Calculations on the reaction CoCp2(g) + 2/3 Si3H8(g) → CoSi2(s) + 5 C2H2(g) + 8/3 H2(g) with ωB97M-V with measured sublimation enthalpies and rev-vdW-DF2's formation energy of the solid (remark: this method missed its lab check) yield a reaction enthalpy at 298 K of 6.81 eV.
With DFT-r2SCAN, we obtain for a Ga atom (bonded to 4 O; 3.87 Å from the defect) at an O vacancy (charge +2; the missing O was bonded to 1 In, 1 Ga and 1 Zn; nearest metals In at 2.1 Å, Ga at 2.4 Å, Zn at 2.7 Å, Ga at 3.6 Å and Ga at 3.7 Å) in melt-quenched amorphous InGaZnO4 (quench rate 3 K/ps) (remark: not checked against measurements; a learned potential made the glass; includes a lasting rearrangement of the glass; without the cell's charged background, about 0.2 eV higher per unit of positive charge; with the core hole its sign may differ) an initial-state Ga 1s binding-energy shift (relative to its element's mean in the defect-free film) of 0.34 eV and an initial-state Ga 1s binding-energy shift (relative to the same atom without the defect) of 0.49 eV.
Calculations on NH2 on the (101) surface of α-cristobalite SiO2 carrying 4.9 Cl atoms per nm² (molecular adsorbate, areal density 0.61 nm⁻²) with ωB97M-V//r2SCAN+rVV10 (remark: not checked against measurements; at best metastable, as a reacted form is lower in r2SCAN+rVV10) yield an adsorption energy (negative if bound) of -0.19 eV.
With HSE06 ΔSCF on r2SCAN+rVV10 geometries, we obtain for a C atom (bonded to 3 H and C; one of 3 alike) of intact adsorbed GaEt3 on amorphous Al2O3 surface with F at an areal density of 7.2 atoms/nm² (coverage = 0.90/nm2) (remark: its lab check passed, but had no case like this; one small patch, and a learned potential made the glass; the surface is metastable, as it has a lower form; a bond of the surface opens) a core-level C 1s binding energy (from the vacuum level of the adsorbate-free surface, calibrated to one measured line) of 290.80 eV.
With HSE06 at r2SCAN's lattice, we obtain for the N(O)-Zr(Sc) associate in C-type scandium sesquioxide (q = -2, point group C1) a mean distance from N to 3 Sc neighbours (for the defect's N) of 2.091 Å.
With r2SCAN ΔSCF on r2SCAN+rVV10 geometries, we obtain for a C atom (bonded to O and Mo, and to 2 Cu of the surface; one of 2 alike) of intact adsorbed Mo(CO)6 on bare Cu(100) (coverage 0.99 per nm²) (remark: its lab check passed, but had no case like this; at best metastable, as a reacted form is lower) a core-level C 1s binding energy (from the Fermi level, calibrated to one measured line) of 285.33 eV.
Calculations on a Ga atom (with a share of the trapped electrons; neighbours O at 1.90, 1.97 and 1.97 Å; nearest metal In at 3.06 Å; 1.5 Å from the defect) at an O vacancy (charge 0; the missing O was bonded to 2 In and 1 Ga; nearest metals Ga at 1.5 Å, In at 1.9 Å, In at 2.4 Å, In at 3.2 Å and Ga at 3.3 Å) in amorphous In-Ga mixed oxide with a molar In-to-Ga ratio of 2:1 with r2SCAN ΔSCF (remark: not checked against measurements; a learned potential made the glass) yield a core-level Ga 2p binding-energy shift (relative to its element's mean in the defect-free film) of -0.37 eV.
Calculations on Nb_1 on Ir(100) with DFT-PBEsol (remark: the same calculation in r2SCAN+rVV10 missed its lab check on metal adatoms) yield an adsorption energy from the free atom (negative if bound) of -8.828 eV.